compound  space group  functional  result
iron thioaluminate  No. 121  r²SCAN  Pugh ratio (K/G) 1.75; compressional wave velocity 5.68 km s⁻¹; transverse sound velocity 3.23 km s⁻¹; average sound velocity 3.59 km s⁻¹; θ_D 388 K; theoretical minimum κ_L 0.89 W/mK
BaSn2F6  No. 15  r²SCAN  fluorine 2p occupation number per atom 5.7; occupied F 2p band centre relative to the VBM -3.69 eV
KSbSe2  No. 2  r2SCAN+rVV10  potassium 3p occupation number per atom 6.0; occupied K 3p band centre relative to the VBM -13.20 eV; antimony 5s occupation number per atom 1.8; occupied Sb 5s band centre relative to the VBM -8.27 eV; antimony 5p occupation number per atom 2.6; selenium 4p occupation number per atom 4.7
FeGeOTe  No. 129  r²SCAN  average volume per atom 18.3 Å3/atom
CsHg2S2Br  Pmmn  r2SCAN+rVV10  formation energy relative to the convex hull 80 meV/atom; cohesive energy of the solid 2.42 eV atom⁻¹; theoretical density 6.11 g/cm^3; formation energy with SOC -0.774 eV atom⁻¹
Mg3PdCu2In3  P-62m  r²SCAN  reflectance at 450 nm 76 %; reflectance at 550 nm 73 %; reflectance at 633 nm 70 %; reflectance at 650 nm 69 %
Ba3Fe2SnO9  No. 164  r2SCAN+U  average volume per atom 13.0 Å3/atom
RbPtGe2  No. 63  r²SCAN  unsigned quadrupole coupling constant (QCC) of Ge 11.7 MHz; highest NQR transition frequency for Ge 1.92 MHz